| Formula | Space group | Case | Method | Remark | Result |
|---|---|---|---|---|---|
| V_O+H complex in a-SnZnO with Sn:Zn = 1:2 | - | charge 0, with H bonded to Zn at 1.67 Å, Zn at 1.81 Å, and 2.54 Å from the nearest O | r2SCAN meta-GGA | a learned potential made the glass | QTAIM charge of H -0.46 e |
| As1 Ga1 | F-43m | brittle cleavage on a (110) plane containing an interstitial hydrogen layer, 8.8 H per nm² or 2 per primitive cell of the plane, neutral cell, cut between atomic planes 2.00 Å apart, with Ga and As outermost on both sides, with H on the relaxed surface after cleaving | r2SCAN meta-GGA | - | net Bader charge of hydrogen, the lower of its 2 different values -0.34 e; H QTAIM charge (higher of 2 unique values) -0.20 e; d_min(H-As) 1.508 Å; lower of the 2 distinct heights h_H of hydrogen over the uppermost host-lattice atom 1.03 Å; vertical distance of H above the outermost host atom (larger of 2 distinct values) 1.28 Å; d_min(H-Ga) 1.552 Å |
| V_O+H complex in a-GaZnO with Ga:Zn = 1:2 | - | charge 0, with H bonded to Ga at 1.57 Å, and 2.48 Å from the nearest O | r2SCAN meta-GGA | a learned potential made the glass | QTAIM charge of H -0.42 e |
| excess hydrogen atom in a-Cu50Zr50 | - | in one cell, at the highest saddle of the easiest endless path, with nearby atoms Zr 1.95, Zr 1.97, Zr 2.00 Å away | r2SCAN meta-GGA | a learned potential made the glass | Bader charge QB of hydrogen -0.85 e; approx. partial volume V_H 3.3 Å3; largest shift in a host atom's position (one zirconium atom) 0.13 Å |
| N1 Ti2 | P4_2/mnm | H_i diffusion, at the highest saddle for diffusion along [001], H next to 6 Ti | r2SCAN meta-GGA | - | QTAIM atomic charge q(H) -0.76 e; H Bader volume 6.2 Å3 |
| Ni1 Si1 | Pnma | H bound to the Si vacancy, H next to 3 Ni | r2SCAN meta-GGA | - | QTAIM atomic charge q(H) -0.23 e; H Bader volume 4.6 Å3 |
| substitutional hydrogen on an oxygen site, H_O, in amorphous indium tin zinc oxide (In:Sn:Zn = 3:1:2) | - | charge 0, with H bonded to Zn at 1.61 Å, In at 2.04 Å, and 2.47 Å from the nearest O | r2SCAN meta-GGA | a learned potential made the glass | QTAIM charge of H -0.41 e |
| W2C | P-31m | interstitial H, most stable site, H next to 6 W and 2 C | r2SCAN meta-GGA | - | QTAIM atomic charge q(H) -0.43 e; H Bader volume 3.6 Å3 |
| Si | P63/mmc | interstitial H at the I3 (T2) stacking fault on (0001), charge +1 | r2SCAN meta-GGA | - | net Bader charge on H at the most stable site in or next to the fault -0.76 e; nearest-neighbor distance of H at the lowest-energy site in or adjacent to the fault 1.592 Å; net atomic charge of H from Bader analysis, far from the fault -0.76 e; shortest bond length of H in the bulk-like region away from the fault 1.59 Å |
| a-In-Ga-O (In:Ga = 1:1) containing an H_i defect | - | charge 0, with H bonded to Ga at 1.92 Å, and 2.11 Å from the nearest O | r2SCAN meta-GGA | a learned potential made the glass | QTAIM charge of H -0.08 e |
| interstitial H in amorphous In-Ga oxide (In:Ga = 2:1) | - | charge 0, with H bonded to In at 2.12 Å, and 1.87 Å from the nearest O | r2SCAN meta-GGA | a learned potential made the glass | QTAIM charge of H -0.11 e |
| Al1 N1 Ti2 | P6_3/mmc | H bound to the Ti vacancy, H next to 1 Al and 2 Ti | r2SCAN meta-GGA | - | QTAIM atomic charge q(H) -0.81 e; H Bader volume 7.5 Å3 |